GaAl₂N₃ (space group #129), +2.4% biaxial strain parallel to (110) by r2SCAN meta-GGA (remark: doubtful: two programs disagree under PBEsol) → κ_L,c(300 K) 8.884 W/(m·K)